DFT results

MnCr2RuO8 (space group #65) | r²SCAN+U | plasma frequency: 1.75 eV | rms Fermi velocity: 1.80 ×10⁵ m/s | resistivity times mean free path: 33.1 ×10⁻¹⁶ Ω m² | lowest plasma frequency: 1.03 eV | highest plasma frequency: 2.36 eV | resistivity times mean free path along best axis: 20.5 ×10⁻¹⁶ Ω m²
Sc3ZnN (space group #167) | r2SCAN | plasma frequency: 0.70 eV | rms Fermi velocity: 1.96 ×10⁵ m/s | resistivity times mean free path: 208 ×10⁻¹⁶ Ω m²
Sc8Si3Te4S (space group #166) | r2SCAN | energy of formation: -1.26 eV/atom
CeCdAsN (space group #129) | r2SCAN | mean Bader basin volume (Ce): 18.6 Å³ | mean Bader basin volume (Cd): 19.0 Å³ | mean Bader basin volume (As): 27.5 Å³ | mean Bader basin volume (N): 13.3 Å³
Ti3Rh2IrGa3 (space group #189) | r2SCAN | field gradient Vzz (Ti): 1.12 ×10²¹ V/m² | field gradient's asymmetry (Ti): 0.84 | quadrupole coupling size (Ti): 6.72 MHz | highest NQR line (Ti): 1.33 MHz | field gradient Vzz (Rh): 9.96 ×10²¹ V/m² | field gradient's asymmetry (Rh): 0.00
MgInSn3 (space group #40) | r2SCAN | resistivity times mean free path along worst axis: 67.7 ×10⁻¹⁶ Ω m²
antimonselite (Sb2Se3) | r²SCAN+rVV10 | hole mass (along b): 0.93 m_e | hole mass (along a): 1.3 m_e | hole mass (along c): 1.7 m_e
KNa2BS3 (space group #59) | r²SCAN+rVV10 | energy of formation: -1.13 eV/atom
löllingite-type RuAs2 | HSE06 | theoretical band gap: 0.95 eV; vs measured: optical gap 0.8 eV (powder, 295 K, approximate, diffuse reflectance)
KBiCu2S3 (space group #2) | r2SCAN | elastic constant (C24): 0.2 GPa | elastic constant (C25): 0.4 GPa | elastic constant (C26): 1.4 GPa | elastic constant (C34): 0.8 GPa | elastic constant (C35): -1.1 GPa | elastic constant (C36): 1.4 GPa
MnCoGe (space group #129) | r2SCAN | resistivity times mean free path along worst axis: 55.3 ×10⁻¹⁶ Ω m²
BiIn3Te4 (space group Immm) | r²SCAN+rVV10 | nearest neighbours (In–Te): 3.12 Å | nearest neighbours (Bi–Te): 3.13 Å
Nb2SiTe4 (space group #10) | r²SCAN+rVV10 (remark: metallic, and in good metals electrons carry most of the heat) | bulk over shear modulus: 1.60 | longitudinal sound speed: 3.33 km/s | transverse sound speed: 1.95 km/s | mean sound speed: 2.16 km/s | Debye temperature: 217 K | minimum lattice thermal conductivity: 0.46 W/(m K)
Sr3Au2P4 (space group #12) | r2SCAN | states at the Fermi level: 0.35 per eV per atom
Cs3NaZn2Sn2 (space group #6) | r²SCAN with spin–orbit coupling | valence spin splitting: 7 meV | valence spin splitting coefficient α: 0.07 eV Å | conduction spin splitting: 13 meV
SrMg2Cd4 (space group #139) | r2SCAN | plasma frequency: 4.95 eV | rms Fermi velocity: 9.33 ×10⁵ m/s | resistivity times mean free path: 19.4 ×10⁻¹⁶ Ω m² | lowest plasma frequency: 4.76 eV | highest plasma frequency: 5.31 eV | resistivity times mean free path along best axis: 17.6 ×10⁻¹⁶ Ω m²